Computed values

Co3RhPt2 (R32) / r²SCAN / rigidity modulus: 102 GPa / E-modulus: 268 GPa
InMo6O6 (P-31m) / r²SCAN / heat of formation: -1.4 eV per atom
YCo3Ti2N4 (P1) / r²SCAN / cell volume per atom: 11 Å^3/atom
BaZrSe₃ (C2/m, #12), treated as non-magnetic / r²SCANh / calculated direct gap Eg^dir: 0.60 eV / crystal density: 5.27 g cm⁻³
ZrPd₂ (I4/mmm, #139) / r²SCAN / cell volume per atom: 17 Å^3/atom
KSbTe₂ (R-3m, #166) / G0W0 with spin-orbit coupling / calculated E_gap: 1.2 eV
TiMo₂Be₉ (R-3m, #166) / r²SCAN / cell volume per atom: 10 Å^3/atom
Ca2TaTe4 (P2/m) / r²SCAN / cell volume per atom: 32 Å^3/atom
K₂GeSi₃O₉ (P6₃/m, #176) / r²SCAN / crystal density: 3.32 g cm⁻³ / cohesive energy: 5.64 eV per atom
BiCuNi2O6 (R-3) / r²SCAN+U+rVV10 / crystal density: 7.54 g cm⁻³ / E_hull (compound itself excluded from the hull): 33 meV per atom
Zn₃InN₃ (Cmc2₁, #36) / r²SCAN / cell volume per atom: 13 Å^3/atom
Ag₂Cu₂O(SeO₄) (P4/mbm, #127) / r²SCAN+rVV10 / calculated E_gap: 0.0 eV